| Crystal | Space group | System | Theory | Remark | Result |
|---|---|---|---|---|---|
| Σ9 (771)/(-5-57)[1-10] asymmetric tilt grain boundary in rock-salt MgO | - | - | HSE06 | from thin grains and few k-points, so it can be tenths of an eV off; the two grains' band edges are offset, which narrows the gap | calculated bandgap 4.38 eV; E_HOMO − E_VBM,bulk 0.97 eV; lowest unoccupied level relative to the bulk conduction band minimum -1.15 eV |
| SiC | P63mc | cleavage on the (10-14) plane, 4H polytype, cut between atomic planes 0.16 Å apart, with Si outermost on one side and C on the other | r2SCAN | on a k-mesh that may miss the band edges | calculated bandgap at a rigid opening displacement of 0.15 Å 2.54 eV; calculated bandgap at a rigid opening displacement of 0.3 Å 2.28 eV; calculated bandgap at a rigid opening displacement of 0.45 Å 1.76 eV; calculated bandgap at a rigid opening displacement of 0.6 Å 1.16 eV; calculated bandgap at a rigid opening displacement of 0.68 Å 0.83 eV; calculated bandgap at a rigid opening displacement of 0.8 Å 0.38 eV |
| CdTe | F-43m | in tension along [221], other stresses relaxed | r2SCAN | on a coarse k-mesh that may miss the band edges | Eg at the highest stress reached with r2SCAN 0.75 eV |
| InP | F-43m | ordered alloy with C on 1 of 8 P sites, neutral In8P7C cell of symmetry F-43m, in shear on (111) along [11-2], other stresses relaxed | HSE06 on r2SCAN geometries | on a coarse k-mesh that may miss the band edges | Eg at the highest stress reached in r2SCAN (highest filled to lowest empty state, 0 if the impurity supplies carriers) 0.00 eV |
| ZnO | P63mc | wurtzite structure, under a constant hydrostatic tension of 2 GPa, in tension along [2-1-10], other stresses relaxed, stress and strain counted from the hydrostatic state | r2SCAN | on a coarse k-mesh that may miss the band edges | Eg at the highest stress reached with r2SCAN 1.15 eV |
| MgAl2O4 (magnesium aluminum oxide) | Fd-3m, No. 227 | spinel-type structure, shear on the (111) plane in the [1-10] direction, remaining stresses relaxed to zero | HSE06 on r2SCAN geometries | past the first instability in r2SCAN; on a coarse k-mesh that may miss the band edges | Eg at the highest stress reached with r2SCAN 6.03 eV |
| Ga2O3 (gallium(III) oxide) | C2/m, No. 12 | mode I cleavage on (111), β-Ga2O3 structure, b < c < a, β = 104°, cleaved between atomic layers 1.16 Å apart, both surfaces O-terminated | r2SCAN | on a k-mesh that may miss the band edges | calculated bandgap at a rigid opening displacement of 1.4 Å 1.28 eV; calculated bandgap at a rigid opening displacement of 1.9 Å 1.05 eV; calculated bandgap at a rigid opening displacement of 2.6 Å 0.96 eV; calculated bandgap at a rigid opening displacement of 3.6 Å 0.98 eV |
| Si (silicon) | P63/mmc, No. 194 | hexagonal-diamond structure, in shear on (0001) along [1-100], other stresses relaxed | HSE06 on r2SCAN geometries | on a coarse k-mesh that may miss the band edges | Eg at the highest stress reached with r2SCAN 0.00 eV |
| InAs | F-43m | cleavage on the (100) plane, cut between atomic planes 1.53 Å apart, with In outermost on one side and As on the other | r2SCAN | on a k-mesh that may miss the band edges | calculated bandgap at a rigid opening displacement of 1.4 Å 0.00 eV; calculated bandgap at a rigid opening displacement of 1.9 Å 0.00 eV; calculated bandgap at a rigid opening displacement of 2.6 Å 0.00 eV; calculated bandgap at a rigid opening displacement of 3.6 Å 0.00 eV |